Simulation summary

* the reaction MoO* → Mo* + O* on Mo(110) precovered with 7.1 C per nm², 1.12 nm² cell: harmonic transition-state theory on RPBE//rev-vdW-DF2 (remark: the surface itself rearranges; the layer rearranges into a higher form than its reference, and a lower one may exist; the layer has a lower arrangement that the search missed; the search may have missed a lower arrangement of the layer; may include a further rebuilding of the surface; only an estimate, as no saddle converged) log10 of the forward rate constant in s⁻¹ (200 °C) 3.0, log10 of the forward rate constant in s⁻¹ (300 °C) 4.7, log10 of the forward rate constant in s⁻¹ (400 °C) 6.0
* antipolar orthorhombic ZrO2 (Pbca) with 6.25 cat.% Y, 6.25 cat.% Gd and charge-compensating oxygen vacancies (3.12% of O sites), stress-free, one quasi-random Zr28Y2Gd2O62 cell: LDA (remark: not checked against measurements; a more distorted form of the stress-free polar phase is lower) energy relative to the polar Pca21 phase -20.3 meV per formula unit
* polar orthorhombic (Pca21) HfO2 with Sc on 6.25% of the cation sites and Nb on 6.25% of the cation sites, stress-free, one quasi-random Hf28Sc2Nb2O64 cell, uniform polarization reversal through the tetragonal structure: HSE06 on r²SCAN+rVV10 geometries calculated band gap (at the transition state) 4.86 eV
* clean GaN(0001)-2×2 with Ga adatoms, reaction GaCl3(g) → GaCl2* + Cl* (dissociative adsorption; GaCl2 goes to the Ga adatom and Cl to the Ga rest atom) at an adatom and the nearest rest atom (bare Ga and bare Ga), 1.05 nm² cell: rev-vdW-DF2//r²SCAN+rVV10 (remark: r2SCAN+rVV10 missed its lab check on barriers; the saddle may be that of another motion) activation barrier (from the adsorbed state) 0.43 eV, transition-state energy (relative to the separated reactants) -2.49 eV, reverse barrier 0.92 eV